Within r2SCAN, Sr₂Ag₅Cd₅(010) (space group Pmmm) is found to have a specific surface energy of 0.8 J m⁻².